Calculated properties

wurtzite GaN (space group P63mc), interstitial Pt, in its lowest form at each charge by HSE06 (remark: not checked against measurements) → ε(+1/0) − E_VBM at ΔV/V = -1.5% (hydrostatic) 1.191 eV, ε(+1/0) − E_VBM at ΔV/V = +1.5% (hydrostatic) 1.184 eV, thermodynamic transition level ε(+1/0) relative to the valence band maximum under -2% biaxial strain in the (001) plane 1.228 eV, thermodynamic transition level ε(+1/0) relative to the valence band maximum under +2% biaxial strain in the (001) plane 1.037 eV, defect level E(+1/0) − Ev in the most stable orientation, uniaxially stressed along [100] to -1% strain 1.129 eV, defect level E(+1/0) − Ev in the most stable orientation, uniaxially stressed along [100] to +1% strain 1.140 eV
body-centered cubic Mo0.75Ta0.25 random alloy midway through 1/2[1-11] slip on the (110) plane, local composition same as the bulk alloy (unsegregated) by r2SCAN (remark: not checked against measurements) → GSFE 1634 mJ/m²
amorphous In2O3, In atom (bonded to 5 O; to 6 O without the defect; 2.06 Å from the defect) at an O vacancy (charge +2; the missing O was bonded to 3 In; nearest metals In at 2.1 Å, In at 2.1 Å, In at 2.3 Å, In at 3.5 Å and In at 3.6 Å) by HSE06 on r2SCAN geometries (remark: such values missed their lab check, which had only other elements; a learned potential made the glass; includes a lasting rearrangement of the glass) → ¹¹⁵In quadrupole coupling C_Q (eQV_zz/h) 234 MHz
methylated amorphous SiO2 (a model of SiOCH), with 2.8 Si-CH3 and 1.4 OH per nm², carrying the product of O-H* + WF6 → O-WF5* + HF, H2 adsorbed, 1.45 nm² cell by transition-state theory on optB88-vdW//r2SCAN+rVV10 (remark: not checked against measurements; one patch of a glass that a learned potential made; the slab may have a lower form) → Arrhenius activation energy of molecular desorption at 250 °C 0.05 eV, log10 of the molecular desorption rate constant in s⁻¹ at 150 °C 11.8, log10 of the molecular desorption rate constant in s⁻¹ at 250 °C 11.9, log10 of the molecular desorption rate constant in s⁻¹ at 350 °C 12.0, log10 of the molecular desorption rate constant in s⁻¹ at 450 °C 12.0
C on S's site in free-standing monolayer 1T-HfS2 by rev-vdW-DF2 (remark: the same atoms are lower as another defect; not checked against measurements) → formation energy when neutral (from graphite and α-S) 5.00 eV
HfZrO4 (space group Pc), vacancy of Hf, an ordered alloy, in its lowest form at each charge by HSE06 (remark: not checked against measurements) → relaxation volume (charge state -2, electron reservoir at the VBM) 5.6 Å^3, relaxation volume ΔV_rel of the -2 charge state, Fermi energy at the conduction band edge 2.1 Å^3, linear strain dependence of the formation energy under in-plane biaxial tension on (001), defect charge -2, Fermi level pinned at the valence band edge 13 meV/%, dE_f/dε (uniaxial stress ∥ [100], tensile ε > 0, q = -2, EF = E_VBM) 84 meV/%
amorphous InGaZnO4, In atom (neighbours O at 2.10, 2.10, 2.12, 2.21, 2.29 and 2.40 Å; nearest metal Ga at 2.90 Å), quenched, defect-free, sample ID 5 by r2SCAN ΔSCF (remark: not checked against measurements; a learned potential made the glass) → In 3d binding energy relative to the average for indium in the defect-free film 0.00 eV
L12 Ir3Sc (space group Pm-3m) by HSE06 (remark: not checked against measurements) → ρλ at constant λ 7.24 ×10⁻¹⁶ Ω m²
Si-terminated PtSi(011) with one Pt atom 1.0 Å below the surface replaced by S, S relaxes to an off-site position, axes chosen so that b < a < c by r2SCAN+rVV10 on rescaled rev-vdW-DF2 geometries (remark: the same calculation in rev-vdW-DF2 missed its lab check on pure metals) → substitution energy ΔE_sub (S reservoir: H2S gas minus H2, Pt reservoir: solid Pt) 0.38 eV, E_seg (vs. equivalent site 4.0 Å deep, negative when this site is preferred) -2.87 eV
Al-doped monoclinic Hf0.5Zr0.5O2 (P21/c) with Al on 12.5% of cation sites and charge-compensating vacancies on 3.12% of O sites, epitaxially strained to the (111) plane of the polar phase at 0% biaxial strain, in its own lowest-energy orientation, single Hf14Zr14Al4O62 SQS by r2SCAN+rVV10 (remark: not checked against measurements; the monoclinic phase is strongly distorted) → average low-frequency dielectric constant at constant strain 22.1, low-frequency clamped dielectric constant normal to the film, long axis at about 55° and twofold axis at about 55° to the normal, normal within its acute angle 20.7, orientationally averaged ε∞ 4.50, lowest principal static dielectric constant at constant strain 16.6, middle eigenvalue of the static dielectric tensor at fixed strain 22.1, highest principal static k value at fixed strain 27.5
ClF3 on an otherwise clean Rh(111) surface, coverage 1.01 per nm², reacted: split into Cl (on Rh) and 3 × F (on Rh), 3 Cl-F bonds opened by r2SCAN+rVV10 (remark: this method missed its lab check) → reactive adsorption energy from the gas (negative if exothermic) -8.57 eV
diamond cubic Si (space group Fd-3m), As on Si's site next to a vacancy of Si, charge 0, spin 1/2, about Cs symmetry, nucleus: Si with 4 Si at 2.34 to 2.38 Å, 5.91 Å from the atom with the most spin, mean of 2 alike by r2SCAN on HSE06 geometries (remark: the isotropic part lacks core polarization) → A_iso(²⁹Si) -19.7 MHz, ²⁹Si anisotropic hyperfine parameter b (with A∥ = a + 2b) -3.35 MHz
single Cu adatom on Mo(110) with Ru in a quarter of its top layer by RPBE (remark: the same calculation in r2SCAN+rVV10 missed its lab check on metal adatoms; the added element's arrangement is assumed) → energy change on adsorbing an isolated atom on the surface (negative if bound) -2.959 eV
gas-phase dissociative ionization e⁻ + TeCl(NMe2) → Te(NMe2) + Cl⁺ + 2 e⁻ by B2GP-PLYP-D3(BJ)//ωB97X-D3(BJ) (remark: not checked against measurements) → thermochemical reaction threshold ΔE(0 K) 15.56 eV
the aqueous cleavage of the In-As bond of InCl2(H2O)-AsH2 (a cluster model of InAs) by HCl, 3 further explicit waters, etchant at 1 mol/L, its parts already together, a path on which the metal first binds the new group by PBE0-D3(BJ)/SMD//B3LYP-D4 (remark: this method missed its lab check; in ωB97M-V/SMD it lies below a neighboring minimum, so is no barrier from that side; the vibrations don't confirm a saddle; includes the metal's uptake of water; the metal may hold too few waters) → Gibbs free energy change from the isolated reactants to transition state 3 (indium–arsenic bond scission) at 25 °C 15.9 kJ mol⁻¹
rutile TiO2, (100) film strained 25% of the way to the lattice of IrO2, space group P42nm, the ideal rutile cell's axes, single domain at 0 K and fixed strain by PBEsol (remark: the same calculation in r2SCAN+rVV10 missed its lab check; functionals disagree on whether it's polar; the cell is polar, so this may be a frozen ferroelectric's response; undoped rutile TiO2 comes out much too soft) → out-of-plane εr between E = −1 and +1 MV/cm 336, out-of-plane polarization change ΔP⊥ under an applied field of 1 MV/cm 29.68 μC/cm², out-of-plane Wst at 1 MV/cm 14.90 J/cm³
C_Se substitutional impurity in free-standing monolayer SnSe with a puckered honeycomb lattice by HSE06 (remark: not checked against measurements) → formation energy when neutral (from graphite and solid Se) 4.68 eV
α-PbO2-structured TiO2 with 1 Sn replacing Ti for every 8 formula units, cell and ions fully relaxed at 0 GPa, C2 by r2SCAN+rVV10 (remark: not checked against measurements; the α-PbO2-type cell's phonons weren't tested) → shortest unit-cell edge 4.564 angstrom, length of the second-longest cell vector 4.920 angstrom, maximum lattice parameter 5.540 angstrom, volume per formula unit 31.10 Å^3, largest displacement magnitude u_max from ideal positions 0.11 angstrom
bimolecular gas-phase insertion step SiH2 + SiHCl3 → SiH2ClSiHCl2 by transition-state theory with Eckart tunneling on r2SCAN-D4//ωB97X-D3(BJ) (remark: the same calculation in ωB97M-V missed its lab check on rates; overstated, as the saddle lies below the reactants; may be far slower at low pressure) → log10 k at 100 °C (high-pressure limit, k in cm³ molecule⁻¹ s⁻¹) -9.4, log10 k at 200 °C (high-pressure limit, k in cm³ molecule⁻¹ s⁻¹) -9.7, log10 k at 300 °C (high-pressure limit, k in cm³ molecule⁻¹ s⁻¹) -10.2, log10 k at 400 °C (high-pressure limit, k in cm³ molecule⁻¹ s⁻¹) -10.6
4H-SiC(0001), with one OH on each top Si atom, after replacing 12.2 OH per nm² by F, reaction OH(surface) + HF(g) → F(surface) + H2O(g), 0.98 nm² cell by RPBE//r2SCAN+rVV10 (remark: r2SCAN+rVV10 missed its lab check on metals; a rebuilt layer, which a real surface needn't reach; on the hexagonally stacked one of this polytype's two terraces; the starting surface has a lower form) → mean ΔE_rxn from zero up to this coverage -0.35 eV, interval-averaged reaction energy (coverage from 9.2/nm² to the current coverage) -0.31 eV
gaseous Ir(OAc), name: (acetato)iridium by ωB97X-D3(BJ) (remark: a ground state's spin is unsure) → center-to-ligand d_min(Ir–O) 2.053 angstrom, longest centre–ligand distance r_max(Ir–O) 2.268 angstrom, angle between two Ir–O bonds 60 deg
the gas-phase dissociative electron attachment e⁻ + dmbd → CH3C(CH2)CCH2⁻ + CH3, parent molecule: 2,3-dimethyl-1,3-butadiene by CCSD(T)//ωB97X-D3(BJ) (remark: not checked against measurements) → thermochemical reaction threshold ΔE(0 K) 3.10 eV
amorphous 2:1:1 indium-gallium-zinc oxide, Zn atom (bonded to 4 O; 2.82 Å from the defect) at an O vacancy (charge +2; the missing O was bonded to 3 In; nearest metals In at 2.2 Å, In at 2.5 Å, Ga at 2.7 Å, Zn at 2.7 Å and Zn at 2.8 Å) by r2SCAN (remark: not checked against measurements; a learned potential made the glass; includes a lasting rearrangement of the glass; without the cell's charged background, about 0.2 eV higher per unit of positive charge; with the core hole its sign may differ) → initial-state Zn 1s core-level binding energy shift relative to the Zn average in the defect-free film 0.07 eV, Zn 1s binding energy shift without final-state effects, relative to the same atom in the absence of the defect 0.20 eV
one Sc atom on free-standing monolayer h-BN with a single N vacancy by RPBE on r2SCAN+rVV10 geometries (remark: the same calculation in r2SCAN+rVV10 missed its lab check; a lower state that displaces an atom of the sheet isn't counted) → E_ads at the most favorable site, referenced to the isolated atom, positive for binding 1.82 eV, energy of the most strongly bound site measured from the adatom state on the pristine sheet -1.88 eV